| Crystal | Space group | Case | Functional | Remark | Result |
|---|---|---|---|---|---|
| cubic RhNbTaTi | F-43m | (110) surface plane, thickness t = 8.9 Å | r²SCAN | - | average nearest-neighbor distance ⟨d_NN⟩ 2.666 angstrom; z_max − z_min of the slab's atomic positions 6.994 angstrom; smallest interatomic separation 2.627 angstrom |
| Ca6Sn2O | P-3m1 | (10-10) surface, 11.9 Å film | PBEsol | - | ionization potential (IP) 3.6 eV |
| RhNi4 | I4/mmm | (110) surface, 5.4 Å film | HSE12s | doubtful: the run may have ended in a false, metastable or unconverged electronic or spin state | total magnetic moment per atom 1.1 μB/atom |
| Nb4VGa3 | I4/mcm | - | HISS | - | DOS near E_F (about ±0.4 eV) 0.399 states/eV per atom |
| Lu4C3 | I-43d | - | HSE06 | - | calculated energy band gap 1.3 eV |
| La4HF3Cl8 | Imm2 | - | r²SCAN | doubtful: it includes the strain energy of another functional's geometry | E_form -3.0 eV atom⁻¹ |
| tetragonal Zn2AgY3 | P4/mmm | - | r²SCAN | - | E_form -0.4 eV atom⁻¹ |
| NiNbAs | - | slab model of the (100) surface, thickness of about 9 Å, with substitution of the outermost As by Sb | LDA | - | DOS near E_F (about ±0.2 eV) 0.689 states/eV per atom |